We ran WC on orthorhombic cesium gold iodide Cs₂AuI (#63) and found that its hole eff. mass (directional harmonic avg.) is 0.683 m₀. When cubic intermetallic BaSrZnAg (#216) is calculated with WC, the enthalpy of formation is -0.08 eV per atom. When monoclinic magnesium cadmium selenide MgCdSe₂ (#8) (pressure: 1 GPa) is calculated with evGW@r2SCAN, the calculated VBM–CBM gap is 3.21 eV. When tetragonal nickel indium arsenide NiInAs (#129) is calculated with r2SCAN, the ρλ along the c-axis is 14.14 10⁻¹⁶ Ω m². We ran PET-OMAD-S+D3(BJ) (machine-learned potential) on monoclinic Ga₅InSe₅S (#8) and found that its enthalpy of formation is -0.53 eV per atom. We ran vdW-DF2 on orthorhombic magnesium zinc oxide Mg₃ZnO₄ (#47) ((001)-plane biaxial strain: +2.4%) and found that its average volume per atom is 10.6 Å³/atom. When tetragonal intermetallic HfIn₂ (#123) is calculated with rVV10, the enthalpy of formation is -0.05 eV per atom. When YSeF (P4/nmm) is calculated with RS-DDH, the calculated Eg (direct) is 2.063 eV.